WPBr, sheet / PBEsol (remark: doubtful) / VBM depth below vacuum 6.1 eV
Ti$_2$S$_3$Se, sheet / r2SCAN / VBM depth below vacuum 6.5 eV
Hf2TeSeS2, sheet, +1% biaxial strain in its plane / rSCAN / VBM depth below vacuum 6.0 eV
BiSbSe$_3$, sheet, biaxially strained in plane by +4.8% / PBEsol / VBM depth below vacuum 5.9 eV
GeSe, sheet / LDA / VBM depth below vacuum 4.4 eV
MoTe2, sheet, +0.5% biaxial strain in its plane / PBEsol / VBM depth below vacuum 5.0 eV
ScGe2SbS5, sheet, +1% biaxial strain in its plane / PBEsol (remark: doubtful) / VBM depth below vacuum 6.6 eV
SnCdSe$_2$, sheet / LDA (remark: doubtful) / VBM depth below vacuum 5.6 eV
CaCdCl4, sheet, on the lattice of CaZnCl4 / PBE+D3(BJ) / VBM depth below vacuum 8.0 eV
ZrSSe, sheet, biaxially strained in plane by -1.6% / PBEsol / VBM depth below vacuum 5.6 eV
Bi$_2$Sb$_4$Se$_6$Te$_3$, sheet, biaxially strained in plane by +2.4% / PBE+D3(BJ) / VBM depth below vacuum 5.7 eV
InGaSSe, sheet, biaxially strained in plane by -1.5% / HSE06 (remark: doubtful) / VBM depth below vacuum 6.0 eV
GaSe, sheet / HSE03 / VBM depth below vacuum 6.2 eV
InGaS$_2$, sheet, keeping the InGaSe$_2$ lattice / HSEsol / VBM depth below vacuum 6.7 eV
InSbSe3, sheet / rev-vdW-DF2 (remark: doubtful) / VBM depth below vacuum 5.5 eV
WSe$_2$, sheet / PBE / VBM depth below vacuum 5.1 eV
In$_4$AlGaSe$_6$, sheet / PBEsol (remark: doubtful) / VBM depth below vacuum 6.0 eV
GeSb$_2$Se$_4$, sheet / LDA (remark: doubtful) / VBM depth below vacuum 5.7 eV
In2SbBr, sheet, on the lattice of In2SbCl / PBEsol (remark: doubtful) / VBM depth below vacuum 4.6 eV
Pb$_2$Si$_2$S$_4$TeSe$_3$, sheet / HSE06 (remark: doubtful) / VBM depth below vacuum 5.4 eV
Zn$_2$PBr, sheet / PBEsol (remark: doubtful) / VBM depth below vacuum 4.3 eV
W$_2$SSe$_3$, sheet, uniaxial strain of +3% in the sheet plane, transverse to the shortest primitive vector / HSE06@PBE (remark: doubtful) / VBM depth below vacuum 5.3 eV
Hf$_3$S$_4$Se$_2$, sheet, biaxially strained in plane by +0.75% / HSE06@PBE / VBM depth below vacuum 6.5 eV
WMo3O12, sheet, -2% biaxial strain in its plane / HSE06@PBE (remark: doubtful) / VBM depth below vacuum 9.6 eV
CoCrCl6, sheet, +4% uniaxial strain along a shortest lattice vector, other dimensions held / LDA / VBM depth below vacuum 6.4 eV
PtZrTiS$_6$, sheet / RPBE / VBM depth below vacuum 6.1 eV
Bi$_2$Te$_3$, sheet / rev-vdW-DF2 / VBM depth below vacuum 5.6 eV
Sn2Si4As3P3, sheet / HSE06@PBE / VBM depth below vacuum 5.8 eV
WS$_2$, sheet, biaxially strained in plane by +0.8% / WC / VBM depth below vacuum 5.8 eV
InS, sheet / PBE / VBM depth below vacuum 6.4 eV
SnSSe, sheet / PBEsol (remark: doubtful) / VBM depth below vacuum 5.9 eV
Bi$_2$In$_2$SeTe$_5$, sheet / HSE06 (remark: doubtful) / VBM depth below vacuum 5.5 eV